Simulation summary

3R-molybdenum disulphide, Pt_Mo | r2SCAN+rVV10 (remark: this charge state isn't settled) | QTAIM charge of the Pt atom with the defect in the 0 charge state: 0.24 e